{"compound": "Be2Mg3Se2Te3", "space_group": "R3m", "method": "SCAN", "harmonic mean of the directional hole effective masses [mₑ]": 0.487}